{"compound": "trigonal AlInNAs", "space_group": "P3m1, #156", "method": "PBE+D3(BJ)", "remark": "doubtful: it includes the strain energy of another functional's geometry", "Al2NAs–In2NAs mixing energy (P3m1 endmembers as reference) [meV per atom]": -70.48}